Simulation summary

TaP (I41md), Nb substituting for Ta, 5.56% Nb; HSE06; calculated gap between filled and empty levels 0.000 eV